formula	symmetry	functional	mean density of states in a window of roughly ±0.4 eV centred on E_F [states/eV per atom]	degree of spin polarisation around E_F [%]	max. atomic spin moment m_s [μB]
V₃NiO₈	Cm	r²SCAN	0.193	97.73	1.460